## amorphous Ta3N5, reaction Ta-N + NH3 → Ta-NH2 + H-N of one molecule with one Ta-N bond, at one 2.2 Å bond picked for a low transition state and for a low product, with the attacked Ta bonded to 6 N, and the leaving N to 3 Ta at angles of 94° and 172° to the bond, before the molecule comes
r2SCAN+rVV10 results
remark: a learned potential made the glass
Bader charge of the attacked Ta: 2.58 e
Bader charge of the leaving N: -1.48 e